{"formula": "thermal ALD of Rh on Rh(111) from RhCp(CO)2, then chd", "case": "doses: 10 Pa for 2 s then 100 Pa for 10 s, with 5 s purges, chd: 1,3-cyclohexadiene", "xc": "a mean-field microkinetic model on optB88-vdW//rev-vdW-DF2 (worse than guessing on published processes)", "remark": "this model missed its lab check; the model has no sink for the precursor's carbon, so any that stays limits growth; no growth of Rh, with solid C favoured; that may be false, as this functional puts deposition too far uphill", "net Rh growth per cycle (100 °C) [atoms/nm²]": 0.014, "net Rh growth per cycle (200 °C) [atoms/nm²]": 0.00, "net Rh growth per cycle (300 °C) [atoms/nm²]": 0.00, "net Rh growth per cycle (400 °C) [atoms/nm²]": 0.00}